[hybrid DFT (HSE06)] Mg3Y3Cu2Zn in P31m, Pd substituting for Cu, 1 in 6 (remark: doubtful: it includes the strain energy of another functional's geometry): energy of substitution = -1.71 eV
[hybrid DFT (HSE06)] GaPd4SnZn2 in No. 123, substitutional Cd impurity at the Zn site (CdZn) (14-fold site), site fraction 1/8: energy of substitution = 0.18 eV
[hybrid DFT (HSE06)] Ca2Cu4GeSi in No. 164, substitutional Li impurity at the Cu site (LiCu) (next to 3 Cu and 3 Si), site fraction 1/16: energy of substitution = 0.03 eV
[r2SCAN+rVV10] BaS3Sr2 in No. 71, substitutional O impurity at the S site (OS) (site 1 of 2), site fraction 1/15: energy of substitution = -0.03 eV
[DFT (r2SCAN)] P3SSe4Y8 in No. 166, substitutional Sc impurity at the Y site (ScY) (next to 2 P, 1 S and 3 Se), site fraction 1/16: energy of substitution = 0.54 eV
[PET-OMat-S (machine-learned potential)] Cr3MoV4 in No. 47, substitutional Fe impurity at the Cr site (Fe_Cr) (14-fold site), site fraction 1/12: energy of substitution = -0.43 eV
[DFT (LDA)] delafossite CuInO2 in No. 166, substitutional P impurity at the O site (PO), site fraction 1/14 (remark: doubtful: it includes the strain energy of another functional's geometry): energy of substitution = 4.85 eV
[DFT (LDA)] Pb2S2SeSn in No. 164, substitutional Sb impurity at the Se site (SbSe), site fraction 1/4 (remark: doubtful): energy of substitution = 1.55 eV
[TM] La4SbSe3 in No. 47, substitutional Cl impurity at the Se site (ClSe) (site 2 of 2), site fraction 1/12 (remark: doubtful: it includes the strain energy of another functional's geometry): energy of substitution = 0.72 eV
[DFT-PBEsol] Au in Fm-3m, V substituting for Au, 1 in 27: energy of substitution = 0.31 eV
[r2SCAN+SOC] Ga7AlN6P2 in Cm, Si substituting for P (next to 1 Al and 3 Ga), 1 in 4 (remark: doubtful: it includes the strain energy of another functional's geometry): energy of substitution = 2.21 eV
[BLYP] PbSe2 in I4/mcm, Mn substituting for Pb, 1 in 8 (remark: doubtful: it includes the strain energy of another functional's geometry): energy of substitution = 0.91 eV
[DFT-PBEsol] Co3MoRu3W in No. 187, substitutional Rh impurity at the Ru site (RhRu), site fraction 1/9: energy of substitution = -0.40 eV
[AM05] MgPd2Pt5 in No. 12, substitutional Ni impurity at the Pd site (NiPd), site fraction 1/8 (remark: doubtful: it includes the strain energy of another functional's geometry): energy of substitution = 0.18 eV
[MACE-MPA-0 (machine-learned potential)] Ge3Si4Sn in No. 5, substitutional Sb impurity at the Sn site (SbSn), site fraction 1/6: energy of substitution = 0.18 eV
[DFT (r2SCAN)] CN5Nb4Ta2 in No. 25, substitutional Sb impurity at the Ta site (SbTa) (next to 6 N), site fraction 1/8: energy of substitution = 6.07 eV
[DFT (r2SCAN)] B2FeMo2 in No. 127, substitutional C impurity at the B site (CB), site fraction 1/12: energy of substitution = 1.87 eV
[r2SCAN+rVV10] CaIrP in No. 198, substitutional Au impurity at the Ir site (AuIr), site fraction 1/8: energy of substitution = 0.83 eV
[vdW-DF-cx] BaCF in No. 12, substitutional P impurity at the C site (PC), site fraction 1/8 (remark: doubtful: it includes the strain energy of another functional's geometry): energy of substitution = 0.95 eV
[SCAN+rVV10] F3O4PSn3 in No. 1, substitutional N impurity at the O site (NO) (1-fold site), site fraction 1/12 (remark: doubtful: it includes the strain energy of another functional's geometry): energy of substitution = 4.44 eV
[hybrid DFT (HSE06)] P2W in No. 12, substitutional Rh impurity at the W site (RhW), site fraction 1/12: energy of substitution = 0.05 eV
[DFT (LDA)] Si3Y5 in No. 193, substitutional Pt impurity at the Si site (PtSi), site fraction 1/12 (remark: doubtful: it includes the strain energy of another functional's geometry): energy of substitution = -0.05 eV
[DFT (LDA)] AuCo2Si4 in No. 166, substitutional Ge impurity at the Si site (GeSi) (10-fold site), site fraction 1/16 (remark: doubtful: it includes the strain energy of another functional's geometry): energy of substitution = 0.76 eV
[DFT-PBEsol] Sc2Rh5AlB2 in P4/mbm, C substituting for B, 1 in 8: energy of substitution = 1.95 eV
[PET-OMat-S (machine-learned potential)] damiaoite (In2Pt), substitutional Rh impurity at the In site (RhIn), site fraction 1/16: energy of substitution = 1.23 eV
[BLYP] AsIn, substitutional W impurity at the In site (WIn), site fraction 1/16 (remark: doubtful: it includes the strain energy of another functional's geometry): energy of substitution = 2.59 eV
[DFT-PBEsol] AlAs3Ga3Sb in No. 160, substitutional P impurity at the As site (PAs) (site 2 of 3), site fraction 1/12: energy of substitution = -0.05 eV
[DFT (r2SCAN)] PtTe in No. 194, substitutional Mn impurity at the Pt site (MnPt), site fraction 1/16: energy of substitution = -0.56 eV
[DFT-PBEsol] Cu2PSe4 in I-42m, I substituting for Se, 1 in 20: energy of substitution = 0.00 eV
[PET-OMat-S (machine-learned potential)] Al9Cu4Ni2 in No. 164, substitutional Co impurity at the Ni site (CoNi), site fraction 1/6: energy of substitution = 0.09 eV
[DFT (r2SCAN)] Nb6Ru7Ta in No. 2, substitutional Hf impurity at the Nb site (HfNb) (8-fold site), site fraction 1/12: energy of substitution = -0.91 eV
[DFT (r2SCAN)] CoPd3Si4 in No. 6, substitutional Bi impurity at the Si site (BiSi) (site 4 of 4), site fraction 1/16: energy of substitution = 2.19 eV